Na7Co2O6 (No. 15) | BLYP | energy of formation -1.43 eV/atom
Heusler Ru2MnSi (Fm-3m) | LAK | volume 13.2 Å³/atom
α-MoO3 | GGA-PBEsol | energy of formation -1.94 eV/atom; vs experiment: formation enthalpy = -745 kJ/mol (orthorhombic, 298 K)
BiMnO3 (No. 15) | GGA-PBEsol | volume 11.9 Å³/atom
ScCu2 (No. 139) | optB88-vdW | volume 15.1 Å³/atom
Cr3Ir (No. 223) | r2SCAN+D4 | spin moment of Cr 1.97 μB
sinoite (Si2ON2) | PBE+D3 | isotropic shear modulus 93.0 GPa | isotropic Young's modulus 218 GPa | isotropic Poisson's ratio 0.175 | elastic constant C11 279 GPa | elastic constant C12 55.9 GPa | elastic constant C13 37.3 GPa; vs experiment: shear modulus = 92 GPa (ceramic, hot-pressed), Young's modulus = 222 GPa (ceramic, hot pressed with 5 wt% MgO, 99% dense), Poisson's ratio = 0.2 (ceramic, extrapolated to zero porosity, MgO additive, ultrasonic phase comparison)
hambergite (Be2(BO3)(OH)) | HSE | energy of formation -2.46 eV/atom
rutile TiO2 (No. 136) | optB86b-vdW | bulk modulus 221 GPa; vs experiment: bulk modulus = 203 GPa (rutile, powder, isothermal, K' assumed 4, cubic anvil press XRD)
B2 ScRh | r2SCAN+rVV10 | lattice constant a 3.199 Å; vs experiment: a = 3.204 Å (CsCl type)
Heusler Pd2HfAl (No. 225) | r²SCAN | energy of formation -0.84 eV/atom
zincblende BeSe (No. 216) | vdW-DF3-opt2 | energy of formation -0.84 eV/atom